DFT results

Crystal, Case, Method, Result
saddle point for the gas-phase SiBr2(NH2)2 + NH3 → SiBr(NH2)3 + HBr protonolysis reaction, on the singlet potential energy surface, ωB97X-D3(BJ), breaking Si–Br bond length 3.65 Å; Mayer bond order of the scissile silicon–bromine bond 0.06; breaking H–N bond length 1.52 Å; Mayer bond order of the scissile hydrogen–nitrogen bond 0.22; bond-forming Si···N distance 1.75 Å; forming-bond Si-N Mayer BO 1.06
TS for the homogeneous vapor-phase exchange of ligands that converts SiH2Br2 and AlH3 into SiH3Br and AlH2Br, on the singlet potential energy surface, ωB97X-D3(BJ), breaking Si–Br bond length 2.55 Å; Mayer bond order of the scissile silicon–bromine bond 0.59; breaking Al–H bond length 1.70 Å; Mayer bond order of the scissile aluminum–hydrogen bond 0.40; bond-forming Si···H distance 1.64 Å; forming-bond Si-H Mayer BO 0.52